[DD-PBE0] interstitial H in amorphous In-Si-O with an In/Si atomic ratio of 5/1 (remark: a learned potential made the glass; not checked against measurements; some of its traps are shallow in r2SCAN, and may ionise in a larger cell): site-to-site standard deviation of the energy difference between the OH configuration with two adjacent trapped electrons and the hydride configuration (q = -1) = 0.41 eV